Simulation summary

| Compound | System | Theory | Remark | Shortest bond length N-Al [Å] | Longest bond length N-Al [Å] | Bond length N-Hf (to the adsorbate) [Å] |
|---|---|---|---|---|---|---|
| clean AlN(10-10) | surface N atom (bonded to 3 Al, and to Hf of the adsorbate; 0.1 Å above the adsorbate-free surface's top heavy atom) beside intact adsorbed Hf(NMe2)4, surface coverage 0.59 nm⁻² | r2SCAN+rVV10 | partly dissociated, with a bond stretched by over 18% | 1.83 | 1.97 | 2.32 |